{"formula": "Bi3InSn2Se8", "sg": "C2/m", "case": "Sn vacancy", "xc": "HSE06", "remark": "further charges may be stable", "E(2-/2+) - E_VBM [eV]": 0.32, "E_CBM - E(2-/2+) [eV]": 0.33}